the gas-phase dissociative electron attachment e⁻ + WOCl4(NCMe) → WCl4(NCMe) + O⁻, NCMe: acetonitrile by r²SCAN-D4//ωB97X-D3(BJ) (remark: not checked against measurements) -> 0 K thermochemical threshold energy 4.54 eV
gas-phase ion-pair formation e⁻ + SeMe(iPr) → Se(iPr)⁻ + CH3⁺ + e⁻ by r²SCAN-D4//ωB97X-D3(BJ) (remark: not checked against measurements) -> 0 K thermochemical threshold energy 10.79 eV
gas-phase dissociative ionization e⁻ + SiF3(SMe) → SiF3⁺ + SMe + 2 e⁻ by ωB97M-V//ωB97X-D3(BJ) (remark: not checked against measurements) -> 0 K thermochemical threshold energy 13.06 eV
gas-phase dissociative ionization e⁻ + SnCl(NMe2) → Sn(NMe2) + Cl⁺ + 2 e⁻ by B2GP-PLYP-D3(BJ)//ωB97X-D3(BJ) (remark: not checked against measurements) -> 0 K thermochemical threshold energy 17.00 eV
gas-phase Sn(OH)2⁺ production via e⁻ + Sn(OH)3 → Sn(OH)2⁺ + OH + 2e⁻ by CCSD(T)//ωB97X-D3(BJ) (remark: not checked against measurements) -> 0 K thermochemical threshold energy 11.34 eV
gas-phase dissociative electron attachment e⁻ + AlMe2(OMe) → AlMe2 + OCH3⁻ by r²SCAN-D4//ωB97X-D3(BJ) (remark: not checked against measurements) -> 0 K thermochemical threshold energy 3.33 eV
the gas-phase dissociative ionization e⁻ + ZnCl2(C2H4) → ZnCl2 + C2H4⁺ + 2 e⁻ by CCSD(T)//ωB97X-D3(BJ) (remark: not checked against measurements) -> 0 K thermochemical threshold energy 10.83 eV
gas-phase dissociative ionization e⁻ + PtMe3(OH) → PtMe3 + OH⁺ + 2 e⁻ by CCSD(T)//ωB97X-D3(BJ) (remark: not checked against measurements) -> 0 K thermochemical threshold energy 16.12 eV
gas-phase ion-pair formation e⁻ + Ge(hmds) → Ge⁻ + hmds⁺ (rearranged) + e⁻, hmds: bis(trimethylsilyl)amido by PBE0-D3(BJ)//ωB97X-D3(BJ) (remark: not checked against measurements) -> 0 K thermochemical threshold energy 8.04 eV
the gas-phase dissociative ionization e⁻ + Rh(CO)(PH3) → Rh(CO)⁺ + PH3 + 2 e⁻ by CCSD(T)//ωB97X-D3(BJ) (remark: not checked against measurements) -> 0 K thermochemical threshold energy 9.32 eV
the gas-phase ion-pair formation e⁻ + HfCl4(OH2) → HfCl4⁻ + H2O⁺ + e⁻ by r²SCAN-D4//ωB97X-D3(BJ) (remark: not checked against measurements) -> 0 K thermochemical threshold energy 11.85 eV
gas-phase dissociative electron attachment e⁻ + W(iPr)F5 → W(iPr)F4 + F⁻ by PBE0-D3(BJ)//ωB97X-D3(BJ) (remark: not checked against measurements) -> 0 K thermochemical threshold energy 1.01 eV
the gas-phase dissociative ionization e⁻ + SnBrI2 → SnI2 + Br⁺ + 2 e⁻ by PBE0-D3(BJ)//ωB97X-D3(BJ) (remark: not checked against measurements) -> 0 K thermochemical threshold energy 13.45 eV
gas-phase EI fragmentation XeF4 + e⁻ → [XeF3]⁺ + F + 2e⁻ by PBE0-D3(BJ)//ωB97X-D3(BJ) (remark: not checked against measurements) -> 0 K thermochemical threshold energy 13.06 eV
dissociative attachment process e + W(O)H → O + WH⁻ in the gas phase by CCSD(T)//ωB97X-D3(BJ) (remark: not checked against measurements; some of this molecule's thresholds have a large triples correction) -> 0 K thermochemical threshold energy 6.16 eV
dipolar dissociation (DD) channel e⁻ + CCl2BrI → Cl⁻ + [CClBrI]⁺ + e⁻ (gas phase) by CCSD(T)//ωB97X-D3(BJ) (remark: not checked against measurements) -> 0 K thermochemical threshold energy 7.08 eV